GGA-PBEsol run on AlInGe₂O₇ (Imma, #74) finished: mean electron mass = 0.23 m_e
r²SCAN+rVV10 run on TiCu₉In₂ (C2/m, #12), neutral missing indium atom, calculated in a cell of 36 atoms finished: density of states within about 0.4 eV of the Fermi level = 0.499 states/eV per atom
HSEsol run on KNbO₃ (potassium metaniobate) (Amm2, #38), nitrogen on the oxygen site (5-fold site), site fraction 1/24 finished: computed gap between filled and empty levels = 1.694 eV, net spin moment of the cell = 1 μB, largest spin moment on one atom = 0.685 μB
SCAN+rVV10 run on hexagonal pentaniobium trisilicide finished: density of states within about 0.4 eV of the Fermi level = 0.654 states/eV per atom